DFT results

According to transition-state theory on r²SCAN+rVV10 (no better than guessing on published processes), the initial uptake of bis(cyclopentadienyl)ruthenium after the inhibitor butylphosphonic acid (100 Pa; a full layer wherever it stays) on clean Ru(0001) vs. methylated amorphous SiO₂ as a proxy for SiOCH, with Si-CH₃ and OH densities of 2.8 and 1.4 nm⁻² (at 10 Pa precursor) (remark: this method missed its lab check on sticking probabilities; first steps on ideal surfaces, not a film's selectivity; one patch of a glass that a learned potential made; the slab may have a lower form; this approach missed its lab check on selectivity; uptake on Ru(0001) is rough) has a log10 of the uptake rate on Ru(0001) over that on SiOCH (150 °C) of -36.4 and a log10 of the uptake rate on Ru(0001) over that on SiOCH (250 °C) of -29.5.